ωB97M-V/SMD//B3LYP-D4 predicts that the aqueous oxidation of the Si-C bond of Si(OH)3-CH2SiH3 (a cluster model of SiC or SiCO) by peracetic acid (3 more waters included explicitly, 1 mol dm⁻³ etchant, oxidation proceeds stepwise) (remark: this method missed its lab check; probably too high, as this functional overestimates saddles with a long O-O bond) has a Gibbs energy of the second transition state relative to the separated reactants (C-O forms, Si-C breaks, O-O breaks and 3 H transfers, 25 °C) of 155.6 kJ/mol. r2SCAN-D4/SMD//B3LYP-D4 gives the aqueous cleavage of the Ge-Si bond of Ge(OSiH3)2(SiH3)-SiH3 (a cluster model of SiGe under its native oxide) by water (3 further explicit waters, in pure water, direct path with no adduct) (remark: this method missed its lab check; in ωB97M-V/SMD it lies below a neighboring minimum, so is no barrier from that side) a G(TS2, 2 H transfers) − G(separated reactants) at 25 °C of 132.2 kJ mol⁻¹. r2SCAN-D4/SMD//B3LYP-D4 predicts that HF2⁻-induced Ge–Ge cleavage of Ge(GeH3)F2-GeH3 in water (cluster model for Ge) (plus 3 explicit H2O, etchant conc. 1 M, proceeding associatively) (remark: this method missed its lab check; the vibrations don't confirm a saddle) has a Gibbs energy of the second transition state relative to the separated reactants (Ge-F forms, Ge-Ge breaks and H transfer, 25 °C) of 125.6 kJ/mol. DLPNO-CCSD(T)/CBS//B3LYP-D4 plus ωB97M-V/SMD solvation gives the combined attack of HF and H3O⁺ on a Si(OSiH3)3-OH cluster representing SiO2 with Si–O bond rupture in aqueous medium (extra explicit H2O: 3, etchant: 1 mol/L, preassociated, mechanism: associative) (remark: this method missed its lab check; in ωB97M-V/SMD it lies below a neighboring minimum, so is no barrier from that side) a free energy of the hydrogen-transfer transition state TS2 with respect to the isolated reactants at 25 °C of 49.6 kJ mol⁻¹. ωB97M-V/C-PCM//B3LYP-D4 gives Si–Si bond cleavage in the SiGeSn cluster model Si(SiH3)(SnH3)(OH)-SiH3 by OH⁻ in aqueous solution (plus 3 explicit H2O, etchant conc. 1 M, proceeding associatively) (remark: this method missed its lab check; in ωB97M-V/SMD it lies below a neighboring minimum, so is no barrier from that side) a Gibbs free energy of TS2 (Si–Si bond cleavage) relative to the separated reactants at 25 °C of 7.4 kJ mol⁻¹. ωB97M-V/C-PCM//B3LYP-D4 predicts that the aqueous cleavage of the Si-O bond of Si(OH)2(O⁻)-OSiH3 (a cluster model of SiO2 in an alkali) by water (helped by H3PO4) (plus 3 explicit H2O, etchant conc. 1 M, proceeding associatively) (remark: this method missed its lab check; in ωB97M-V/SMD it lies below a neighboring minimum, so is no barrier from that side) has a free energy of the hydrogen-transfer transition state TS2 with respect to the isolated reactants at 25 °C of -26.6 kJ mol⁻¹ and a free energy of the third activated complex (H transfer) relative to the sum of the individual reactant free energies at 25 °C of -25.0 kJ mol⁻¹. ωB97M-V/SMD//B3LYP-D4 gives the aqueous cleavage of the Si-N bond of Si(NHSiH3)3-NH2 (a cluster model of silicon nitride) by water (helped by acetic acid) (plus 3 explicit H2O, etchant conc. 1 M, proceeding associatively) (remark: this method missed its lab check; in ωB97M-V/SMD it lies below a neighboring minimum, so is no barrier from that side) a free energy of the hydrogen-transfer transition state TS2 with respect to the isolated reactants at 25 °C of 12.5 kJ mol⁻¹ and a Gibbs free energy change from the isolated reactants to transition state 3 (silicon–nitrogen bond scission) at 25 °C of 10.8 kJ mol⁻¹. PBE0-D3(BJ)/SMD//B3LYP-D4 gives the oxidation of the Si–Si bond in the silicon cluster model Si(SiH3)2(OH)-SiH3 by HO2⁻ in aqueous solution (1 further explicit water, etchant at 1 mol/L, multistep oxidation) (remark: this method missed its lab check; the vibrations don't confirm a saddle; with so few waters the separated reactants lie too high, so the etchant seems too reactive) a Gibbs free energy of TS2 (Si–O formation, Si–Si and O–O cleavage, H transfer) relative to the separated reactants at 25 °C of 1.8 kJ mol⁻¹. PBE0-D3(BJ)/SMD//B3LYP-D4 predicts that the aqueous cleavage of the Si-O bond of Si(OSiH3)2(CH3)-OSiH3 (a cluster model of a low-k organosilicate) by water (3 further explicit waters, in pure water, associative path) (remark: this method missed its lab check; in ωB97M-V/SMD it lies below a neighboring minimum, so is no barrier from that side) has a free energy of the hydrogen-transfer transition state TS2 with respect to the isolated reactants at 25 °C of 101.3 kJ mol⁻¹. r2SCAN-D4/SMD//B3LYP-D4 gives the breaking of the Si-Ge bond in a cluster model of SiGe, SiH(OH)2-GeH3, on reaction with OH⁻ in the aqueous phase (plus 3 explicit H2O, etchant conc. 1 M, proceeding associatively) (remark: this method missed its lab check; in ωB97M-V/SMD it lies below a neighboring minimum, so is no barrier from that side) a G(TS2) − G(separated reactants) for the Si–Ge bond-breaking step at 25 °C of 4.5 kJ mol⁻¹. DLPNO-CCSD(T)/CBS//B3LYP-D4 plus ωB97M-V/SMD solvation predicts that Ge–O scission in Ge(OH)3-OH by HF(aq) (plus 3 explicit H2O, etchant conc. 1 M, proceeding associatively) (remark: this method missed its lab check; in ωB97M-V/SMD it lies below a neighboring minimum, so is no barrier from that side) has a free energy of the hydrogen-transfer transition state TS2 with respect to the isolated reactants at 25 °C of 30.2 kJ mol⁻¹. ωB97M-V/SMD//B3LYP-D4 predicts that the Si–O bond-breaking reaction with two HF in aqueous etching of SiO2, modeled by the Si(OSiH3)(OH)2-OSiH3 cluster (extra explicit H2O: 3, etchant: 1 mol/L, preassociated, mechanism: associative) (remark: this method missed its lab check; in ωB97M-V/SMD it lies below a neighboring minimum, so is no barrier from that side) has a free energy of the hydrogen-transfer transition state TS2 with respect to the isolated reactants at 25 °C of 42.4 kJ mol⁻¹. LC-ωPBE-D3(BJ)/SMD//B3LYP-D4 gives the aqueous cleavage of the Si-N bond of Si(NH2)2-NH in the ring Si(NH2)2NH(SiH2NH) (a cluster model of silicon nitride) by HF with H3O⁺ (3 further explicit waters, etchant at 1 mol/L, its parts already together, associative path) (remark: this method missed its lab check; in ωB97M-V/SMD it lies below a neighboring minimum, so is no barrier from that side) a free energy of the hydrogen-transfer transition state TS2 with respect to the isolated reactants at 25 °C of -68.6 kJ mol⁻¹. ωB97M-V/SMD//B3LYP-D4 gives Ge–O scission in Ge(OH)3-OH by HCl(aq) (extra explicit H2O: 3, etchant: 1 mol/L, preassociated, mechanism: associative) (remark: this method missed its lab check; in ωB97M-V/SMD it lies below a neighboring minimum, so is no barrier from that side) a free energy of the hydrogen-transfer transition state TS2 with respect to the isolated reactants at 25 °C of 13.6 kJ mol⁻¹. r2SCAN-D4/SMD//B3LYP-D4 gives the aqueous cleavage of the Si-O bond of SiH-O at a corner of the cage Si4O6, whose other corners bear H (a cluster model of hydrogen silsesquioxane) by HF with H3O⁺ (extra explicit H2O: 3, etchant: 1 mol/L, preassociated, mechanism: associative) (remark: this method missed its lab check; in ωB97M-V/SMD it lies below a neighboring minimum, so is no barrier from that side) a free energy of the second transition state (Si–O bond breaking and 2 hydrogen transfers) with respect to the isolated reactants at 25 °C of 28.6 kJ mol⁻¹. ωB97M-V/SMD//B3LYP-D4 predicts that the aqueous cleavage of the Al-O bond of Al(OH)2(H2O)-OAl(OH)2(H2O) (a cluster model of Al2O3) by oxalic acid (microsolvated by 3 extra waters, 1 mol/L etchant, metal binds the entering ligand first) (remark: this method missed its lab check; no saddle was found, so a constrained structure stands in for it; includes the metal's uptake of water; the metal may hold too few waters; forms with a further bridge, which can be much lower, were left out) has a ΔG of TS2 vs. separated reactants (Al–O formation, 25 °C) of -16.4 kJ mol⁻¹. r2SCAN-D4/SMD//B3LYP-D4 predicts that the B-O bond-breaking reaction of water with the borosilicate glass model B(OH)F-OSi(OH)3 in aqueous solution (+3 explicit H2O, pure H2O, associative) (remark: this method missed its lab check; in ωB97M-V/SMD it lies below a neighboring minimum, so is no barrier from that side) has a free energy of the hydrogen-transfer transition state TS2 with respect to the isolated reactants at 25 °C of -5.8 kJ mol⁻¹ and a free energy of the third activated complex (H transfer) relative to the sum of the individual reactant free energies at 25 °C of 8.5 kJ mol⁻¹. ωB97M-V/SMD//B3LYP-D4 gives Si–O bond scission in Si(CH3)(OH)2–OH (low-k SiCOH cluster model) by HF together with H3O⁺ in water (extra explicit H2O: 3, etchant: 1 mol/L, preassociated, mechanism: associative) (remark: this method missed its lab check; in ωB97M-V/SMD it lies below a neighboring minimum, so is no barrier from that side) a G(TS2) − G(separated reactants) for the Si–O bond-breaking step at 25 °C of 18.2 kJ mol⁻¹. r2SCAN-D4/SMD//B3LYP-D4 gives the aqueous cleavage of the Si-O bond of Si(OSiH3)(OH)2-OSiH3 (a cluster model of SiO2) by HF with H3PO4 (3 further explicit waters, etchant at 1 mol/L, its parts already together, associative path) (remark: this method missed its lab check; in ωB97M-V/SMD it lies below a neighboring minimum, so is no barrier from that side) a free energy of the hydrogen-transfer transition state TS2 with respect to the isolated reactants at 25 °C of 31.4 kJ mol⁻¹. LC-ωPBE-D3(BJ)/SMD//B3LYP-D4 predicts that the aqueous cleavage of the B-O bond of B(OH)2-OPO(OH)2 (a cluster model of borophosphosilicate glass) by acid hydrolysis with H3O⁺ (plus 3 explicit H2O, etchant conc. 1 M, proceeding associatively) (remark: this method missed its lab check; in ωB97M-V/SMD it lies below a neighboring minimum, so is no barrier from that side; probably too high, as the hydronium must stay beside the bond) has a free energy of the hydrogen-transfer transition state TS2 with respect to the isolated reactants at 25 °C of 29.9 kJ mol⁻¹. DLPNO-CCSD(T)/CBS//B3LYP-D4 plus ωB97M-V/SMD solvation gives HF-induced Si-Cl cleavage in Si(SiH3)3-Cl (halogen-etched Si cluster model, aqueous) (plus 3 explicit H2O, etchant conc. 1 M, proceeding associatively) (remark: this method missed its lab check; no saddle was found, so a constrained structure stands in for it) a G(TS2) − G(separated reactants) for the Si–Cl bond-breaking step at 25 °C of 74.3 kJ mol⁻¹. ωB97M-V/C-PCM//B3LYP-D4 gives the aqueous cleavage of the Si-O bond of Si(OH)3-OAl(OH)3⁻ (a cluster model of a silicate of Al) by HF with H3O⁺ (3 further explicit waters, etchant at 1 mol/L, its parts already together, associative path) (remark: this method missed its lab check; in ωB97M-V/SMD it lies below a neighboring minimum, so is no barrier from that side; includes the metal's uptake of water; the metal may hold too few waters; forms with a further bridge, which can be much lower, were left out) a G(TS2, 2 H transfers) − G(separated reactants) at 25 °C of -19.6 kJ mol⁻¹ and a free energy of the H-transfer transition state TS4 relative to the isolated reactants at 25 °C of -27.0 kJ mol⁻¹. LC-ωPBE-D3(BJ)/SMD//B3LYP-D4 predicts that HF-assisted hydrolysis of the Si–N bond in the silicon nitride cluster model Si(NHSiH3)2(OH)-NHSiH3 in aqueous solution (plus 3 explicit H2O, etchant conc. 1 M, proceeding associatively) (remark: this method missed its lab check; in ωB97M-V/SMD it lies below a neighboring minimum, so is no barrier from that side) has a Gibbs free energy of TS2 (Si–N bond cleavage with H transfer) relative to the separated reactants at 25 °C of 46.2 kJ mol⁻¹. ωB97M-V/SMD//B3LYP-D4 predicts that the aqueous cleavage of the Si-Si bond of Si(SiH3)2F-SiH3 (a cluster model of silicon) by HF (3 further explicit waters, etchant at 1 mol/L, associative path) (remark: this method missed its lab check; the vibrations don't confirm a saddle) has a ΔG‡ measured from the separated reactants at 25 °C (TS2: Si–Si scission and H transfer) of 89.9 kJ mol⁻¹.